Simulation summary

r²SCAN predicts that Ti2Ru(010) (Cmcm, No. 63) (13.2 Å thick film) has a WF of 4.41 eV.
N12 gives W2B3(100) (Imm2, No. 44) (6.1 Å thick film) a WF of 4.85 eV.
GGA-PBEsol predicts that the (111) surface of MnIr3 (Pm-3m) (6.5 Å film) has a WF of 5.40 eV.
r²SCAN gives the (10-10) surface of MnCoGe (P63/mmc) (7.0 Å film) (remark: doubtful) a WF of 4.69 eV.